Calculated properties

Within DFT (PBE), ScAlN2 (space group P4/mmm) ((110) biaxial strain, ε = +1.6%) is found to have a wavenumber of the lowest-lying optical phonon at the Brillouin zone centre (negative if imaginary) of -63.42 1/cm.